Computed values

| Crystal | System | Functional | Remark | Result |
|---|---|---|---|---|
| α-cristobalite SiO2(101) slab with 4.9 single Si–OH groups per square nanometer of surface | reaction La-O-H* + InMe3 → La-O-InMe2* + CH4 (next cycle's ligand exchange; following O-H* + LaCp3 → O-La(C5H5)2* + CpH and then O-La(C5H5)2* + H2O → O-La(C5H5)(OH)* + CpH and then O-La(C5H5)(OH)* + H2O → O-La(OH)2* + CpH; the grafted La is bonded to two O and two OH of the surface), 1.63 nm² cell | r²SCAN+rVV10 | the reference surface relaxed to a lower form; the starting fragment isn't quite the equation's | ΔZPE‡ relative to the adsorbed pre-reaction complex -0.07 eV; ZPE correction to the TS energy (relative to separated reactants) -0.07 eV; ZPE(adsorbed pre-reaction complex) − ZPE(separated reactants) 0.00 eV; reaction zero-point energy change ΔZPE (infinitely separated reactants to infinitely separated products) 0.01 eV |
| H-terminated InN(0001) apart from the reaction site | reaction H2O(g) + C2H5* → OH* + C2H6(g) (exchange with a surface group; the molecule's H atom bonds to the surface group's C atom, and the rest of the molecule stays on the surface) at a surface In atom, H on three top atoms in four, a neighbouring In bears H, 1.30 nm² cell | r²SCAN+rVV10 | - | ΔE_ZPE of the intrinsic activation barrier (adsorbed state → TS) -0.12 eV; ZPE correction to the transition state energy, referenced to the separated reactants -0.02 eV; ZPE shift of the initial-state adsorption energy (before reaction) 0.10 eV; change in the reaction energy on including ZPE, for separated reactants going to separated products 0.06 eV |
| Si(111) whose top-layer Si atoms each carry one H | etch step (*Si)SiI3 + I(g) → *Si• + SiI4(g) (I• breaking the last Si-Si back bond; once the site has reacted with 2 HI), 1.15 nm² cell | r²SCAN+rVV10 | its electronic state is in doubt; other bonds change too | change in zero-point energy from the adsorbed state to the transition state -0.02 eV |
| Ge(001)-(2×1) with all other surface sites capped by Cl | reaction H2O(g) → OH* + H* (dissociative adsorption) at the two atoms of one dimer (bare Ge and bare Ge), 2.56 nm² cell | r²SCAN+rVV10 | - | ΔE_ZPE of the intrinsic activation barrier (adsorbed state → TS) -0.17 eV; ZPE correction to the transition state energy, referenced to the separated reactants -0.06 eV; ZPE shift of the initial-state adsorption energy (before reaction) 0.11 eV; change in the product's energy relative to the separated reactants on including ZPE 0.00 eV |
| otherwise clean InP(111)A-2×2 | reaction AsH3(g) + Cl* → AsH2* + HCl(g) (exchange with a surface group; the molecule's H atom bonds to the surface group's Cl atom, and the rest of the molecule stays on the surface) at a surface In atom, a neighbouring P bears H, 1.80 nm² cell | r²SCAN+rVV10 | the saddle may be that of another motion | ΔE_ZPE of the intrinsic activation barrier (adsorbed state → TS) -0.05 eV; ZPE correction to the transition state energy, referenced to the separated reactants 0.00 eV |